Task: estimate the LDA result for a neutral cadmium self-interstitial in tetragonal MgCd5Te6 (P-4m2, No. 115) (24-atom simulation cell, with respect to the elemental phases) (remark: doubtful).
Answer: E_f 1.56 eV

Task: estimate the LDA result for a neutral copper antisite on the germanium site (site 3 of 3) in tetragonal Ca2AuCu3Ge4 (P-4m2, No. 115) (30-atom simulation cell, with respect to the elemental phases) (remark: doubtful: it includes the strain energy of another functional's geometry).
Answer: E_f 1.44 eV

Task: estimate the MS-B86bl result for a neutral copper antisite on the sulfur site in orthorhombic Cs2Cu2SSe (Amm2, No. 38) (36-atom simulation cell, with respect to the elemental phases) (remark: doubtful: it includes the strain energy of another functional's geometry).
Answer: E_f 4.60 eV

Q: What does r2SCAN give for the neutral copper vacancy in tetragonal Ag3Cu (P4/mmm, No. 123) (32-atom host supercell, Cu-rich regime)?
A: The E_f is 0.54 eV.

Q: What does TM give for a neutral hafnium antisite on the silver site (site 2 of 2) in monoclinic CsRbAg2HfSe4 (P2, No. 3) (36-atom simulation cell, with respect to the elemental phases) (remark: doubtful: it includes the strain energy of another functional's geometry)?
A: The E_f is 0.81 eV.

Task: estimate the HSE06 result for a neutral boron antisite on the sulfur site (site 1 of 3) in orthorhombic Ag2SbBS4 (Pmn2_1, No. 31) (32-atom simulation cell, with respect to the elemental phases) (remark: doubtful: it includes the strain energy of another functional's geometry).
Answer: E_f 3.75 eV

Q: What does r2SCAN give for the neutral arsenic vacancy (site 3 of 5) in orthorhombic GaAl5PAs5 (Pmm2, No. 25) (24-atom simulation cell, with respect to the elemental phases)?
A: The E_f is 4.30 eV.

Task: estimate the SG4 result for the neutral sulfur vacancy (site 5 of 6) in rhombohedral Cd2Zn5S6Se (R3m, No. 160) (42-atom simulation cell, with respect to the elemental phases).
Answer: E_f 3.03 eV